Computed values

Task: estimate the r2SCAN+rVV10//rev-vdW-DF2 result for the reaction C2H2* + O* → CHC* + OH* on W(110) (remark: not checked against measurements).
Answer: Δ$_r$E for separately adsorbed species 1.30 eV

Task: estimate the r2SCAN+rVV10//rev-vdW-DF2 result for the reaction cyclo[CH2CHCHCHCHCH]* → C6H6* + H* on Mo(321) (remark: not checked against measurements).
Answer: Δ$_r$E for separately adsorbed species -0.81 eV

Q: What does PBE0-D3(BJ) on r2SCAN+rVV10 geometries give for the reaction Si-O + HCl → Si-Cl + H-O of one molecule with one Si-O bond in organosilicate glass (SiCOH) with one methyl group to three Si (modelled as Si30C10O55H30) (at one 1.62 Å bond picked as typical, with the attacked Si bonded to 4 O, and the leaving O to 2 Si at an angle of 132° to the bond) (remark: the same calculation in r2SCAN+rVV10 missed its lab check on reaction energies; the glass is a bond-switching model)?
A: The ΔE$_{rxn}$ (vs. free molecule + empty glass, negative = favourable) is 0.62 eV.

Q: What does rev-vdW-DF2//r2SCAN+rVV10 give for the reaction TiCl4 → TiCl3* + Cl* on clean ruthenium (0001) surface (cell footprint 1.01 nm²) (remark: not checked against measurements; other bonds change too)?
A: The energy change of reaction from isolated reactants to adsorbed products is -2.99 eV.

Q: What does r2SCAN+rVV10//rev-vdW-DF2 give for CH$_3$NH$_2$* → CH$_3$* + NH$_2$* on Al-terminated RuAl(100) (remark: not checked against measurements; the program warned about an electronic state)?
A: The Δ$_r$E for separately adsorbed species is -0.77 eV.

Q: What does r2SCAN+rVV10//rev-vdW-DF2 give for the reaction CH2* → CH* + H* on Si-terminated tetragonal MoSi2(112) (remark: not checked against measurements; the surface itself rearranges)?
A: The Δ$_r$E for separately adsorbed species is -0.36 eV.

Q: What does optB88-vdW//rev-vdW-DF2 give for the reaction Cu(CF3C(O)CC(CF3)O)(vtms)* → Cu(vtms)* + CF3C(O)CC(CF3)O* on Al-terminated θ-CuAl2(001) (vtms: vinyltrimethylsilane, SiC5H12) (remark: this method puts whole depositions too far uphill)?
A: The Δ$_r$E for separately adsorbed species is -0.35 eV.

Q: What does rev-vdW-DF2 give for SiCl$_2$N(CH$_3$)$_2$ dissociation into N(CH$_3$)$_2$ and SiCl$_2$ on the Si-terminated (011) surface of MnP-type RhSi (lattice axes b < a < c) (remark: not checked against measurements)?
A: The Δ$_r$E for separately adsorbed species is 0.25 eV.

Q: What does rev-vdW-DF2 give for RhCl(PF$_3$)* → RhCl* + PF$_3$* on Rh(111) (remark: this method puts whole depositions too far uphill)?
A: The Δ$_r$E for separately adsorbed species is 0.23 eV.

Q: What does r2SCAN+rVV10//rev-vdW-DF2 give for the reaction Al(C2H5)3Cl* → Al(C2H5)3* + Cl* on Al-terminated Al3Ta(110) (remark: this method puts whole depositions too far uphill)?
A: The Δ$_r$E for separately adsorbed species is -0.41 eV.

Task: estimate the r2SCAN+rVV10 result for the reaction Si-O + H2O → Si-OH + H-O of one molecule with one Si-O bond in glassy Si$_4$O$_5$N$_2$ (minimum from a search over such bonds) (remark: this method missed its lab check on reaction energies; a learned potential made the glass).
Answer: ΔE$_{rxn}$ (vs. free molecule + empty glass, negative = favourable) -1.21 eV

Task: estimate the rev-vdW-DF2 result for the reaction SiH* → H* + Si* on Sc/Si-terminated ScSi(010) (axes c < a < b) (remark: not checked against measurements; the program warned about an electronic state).
Answer: Δ$_r$E for separately adsorbed species -0.17 eV

Task: estimate the rev-vdW-DF2 on r2SCAN+rVV10 geometries result for the reaction Si-O + NH3 → Si-NH2 + H-O of one molecule with one Si-O bond in phosphosilicate glass (P/Si molar ratio 0.125, simulated as Si$_{32}$P$_4$O$_{74}$) (one representative site, d(Si–O) = 1.62 Å, ∠Si–O–Si = 131°, attacked Si bound to 4 O, leaving O to 2 Si) (remark: the same calculation in r2SCAN+rVV10 missed its lab check on reaction energies; the glass is a bond-switching model).
Answer: ΔE$_{rxn}$ (vs. free molecule + empty glass, negative = favourable) 0.98 eV

Q: What does RPBE//rev-vdW-DF2 give for the reaction SiOC(CH3)(CHC(CH3)(O))* → acac* + Si* on Ir(211) (acac: acetylacetonate) (remark: not checked against measurements)?
A: The Δ$_r$E for separately adsorbed species is -0.11 eV.

Task: estimate the r2SCAN+rVV10//rev-vdW-DF2 result for the reaction CH3CCH2* → CH3CCH* + H* on Ni/Si-terminated NiSi(111) (remark: not checked against measurements).
Answer: Δ$_r$E for separately adsorbed species 0.06 eV

Q: What does r2SCAN+rVV10//rev-vdW-DF2 give for the reaction N(CH3)2* + NH3* → HN(CH3)2* + NH2* on N-terminated ε-TaN(10-11) (remark: not checked against measurements)?
A: The Δ$_r$E for separately adsorbed species is -0.37 eV.